DFT results

When tetragonal Ni6Ga4MgAl (I4/mmm) is calculated with MACE-MPA-0 (machine-learned potential), the E_f is -0.40 eV atom⁻¹. When tetragonal Pd2Au2Zn (I4/mmm) is calculated with HSE (remark: doubtful: it includes the strain energy of another functional's geometry), the E_f is -0.40 eV atom⁻¹. When tetragonal CsKCa2P2 (P4mm) is calculated with PET-OMAD-S+D3(BJ) (machine-learned potential), the E_f is -0.85 eV atom⁻¹. When trigonal GePb2 (P3m1) is calculated with r²SCAN, the E_f is 0.25 eV atom⁻¹.